PBEsol run on Al1 As4 Ga6 P3 (space group Cm, no. 8), neutral vacant As site (site 1 of 4), calculated in a cell of 42 atoms (remark: doubtful) finished: net spin moment of the cell = 0.275 μB, largest spin moment on one atom = 0.035 μB
LDA run on Cu2HgSiSe4 (space group Pmn21), Te substituting for Hg, 1 in 4 (remark: doubtful: the moment doesn't fit the electron count, so bands are partly filled on this k-mesh) finished: net spin moment of the cell = 0.927 μB, largest spin moment on one atom = 0.307 μB
r2SCAN run on ordered CdS0.2Te0.8 (space group Cm, no. 8), In at the Cd position (site 1 of 5), 1 in every 15 substituted (remark: doubtful: the moment doesn't fit the electron count, so bands are partly filled on this k-mesh) finished: net spin moment of the cell = 0.556 μB, largest spin moment on one atom = 0.074 μB
r2SCAN run on Mg1 Se2 Te2 Zn3 (space group P3m1, no. 156), Sb at the Zn position (next to 1 Se and 3 Te), 1 in every 12 substituted (remark: doubtful) finished: net spin moment of the cell = 0.333 μB, largest spin moment on one atom = 0.112 μB
r²SCAN+D3(BJ) run on SiO2 (space group R-3), Ga substituting for Si, 16.7% Ga finished: net spin moment of the cell = 1 μB, largest spin moment on one atom = 0.383 μB
LDA run on As1 S3 Tl3 (space group R3m, no. 160), Sn at the As position, +1.6% biaxial strain in the (0001) plane, 1/4 doping (remark: doubtful: the moment doesn't fit the electron count, so bands are partly filled on this k-mesh) finished: net spin moment of the cell = 0.876 μB, largest spin moment on one atom = 0.124 μB
r²SCAN+rVV10 run on Mo1 O4 P1 (space group Cmcm, no. 63), Mn at the Mo position, 1 in every 8 substituted (remark: not the ground state) finished: net spin moment of the cell = 25 μB, largest spin moment on one atom = 4.274 μB
LDA run on ordered CsCl0.75Br0.25 (space group Pm-3m, no. 221), neutral vacant Cs site (next to 2 Br and 4 Cl), calculated in a cell of 32 atoms (remark: doubtful) finished: net spin moment of the cell = 0.978 μB